Computed values

[r2SCAN+SOC] Sc2Ir6B (#225), (111) surface, 13.8 Å film: γ_surf = 2.55 J/m^2
[BEEF-vdW] CsLaTe2 (#166): harmonic mean of the directional hole effective masses = 0.552 m_e
[LDA] ordered In0.125Al0.875As (#25): computed maximum gap around the Fermi energy = 1.371 eV, computed energy gap between occupied and unoccupied states = 1.371 eV
[PBEsol] InBi (#129), Lu_In, 25% Lu: cell length a = 5.087 Å, cell length c = 4.309 Å, mean dopant–neighbour distance over the 12 closest atoms = 3.430 Å, relative change in volume per atom = -4.497 %
[r2SCAN+D3(BJ)-ATM] Rh2Pt7 (#162), neutral V_Rh, 27-atom cell, Rh-rich: formation energy E_f = 0.94 eV
[HSEsol] Pb3Sn2SSe4 (#139), (100) surface, 4.2 Å film: computed lowest direct bandgap = 2.026 eV
[PBEsol] PdZn3 (#139), (100) surface, 9.4 Å film: mean nearest-neighbour distance = 2.627 Å, film thickness t from the outermost nuclear positions = 7.755 Å, minimum interatomic distance = 2.568 Å
[HSE06] Ag2Zn8Ga (#12), (100) surface, 13.4 Å film: computed band gap E_g = 0.00 eV